DFT results

GeTaSe₄ [Pnnm, no. 58] was studied in r2SCAN+rVV10, where its maximum local magnetic moment equals 0.37 μ_B, its magnetization equals 0.00 T, its absolute value of the spin polarization at E_F equals 0.00 % and its energy gain of the FM state over the most stable alternative spin configuration equals -26 meV per magnetic atom.

Within r2SCAN+U, MnRhZrO₅ [Pbam, no. 55] is found to have a maximum local magnetic moment of 3.74 μ_B, a magnetization of 0.54 T, an absolute value of the spin polarization at E_F of 100 % and an energy gain of the FM state over the most stable alternative spin configuration of 9 meV per magnetic atom.

Within r2SCAN+U, LiCr₂Re₂F₁₅ [C2/c, no. 15] is found to have a maximum local magnetic moment of 2.28 μ_B, a magnetization of 0.00 T and an energy gain of the FM state over the most stable alternative spin configuration of -19 meV per magnetic atom.

Within DFT-r2SCAN, FeNi₂Ge₂ [Cm, no. 8] (remark: the magnetic order is undecided) is found to have a maximum local magnetic moment of 2.50 μ_B, a magnetization of 0.38 T, an absolute value of the spin polarization at E_F of 3 % and an energy gain of the FM state over the most stable alternative spin configuration of 0.0 meV per magnetic atom.

Zr₅FeAu₂ [Cmcm, no. 63] was studied in DFT-r2SCAN, where its maximum local magnetic moment equals 2.29 μ_B, its magnetization equals 0.00 T, its absolute value of the spin polarization at E_F equals 0.00 % and its energy gain of the FM state over the most stable alternative spin configuration equals -6 meV per magnetic atom.

Li₂FeF₄ [P2₁/c, no. 14] was studied in r2SCAN+U, where its maximum local magnetic moment equals 3.46 μ_B, its magnetization equals 0.00 T and its energy gain of the FM state over the most stable alternative spin configuration equals -9 meV per magnetic atom.

Ag4RuO5 [P4/mbm] was studied in DFT-HSE06, where its maximum local magnetic moment equals 1.25 μ_B, its magnetization equals 0.02 T and its energy gain of the FM state over the most stable alternative spin configuration equals -285 meV per magnetic atom.

Within r2SCAN+U, ErNi₂ScO₅ [Cmcm, no. 63] (remark: 4f moments left out) is found to have a maximum local magnetic moment of 1.68 μ_B, a magnetization of 0.00 T and an energy gain of the FM state over the most stable alternative spin configuration of -3 meV per magnetic atom.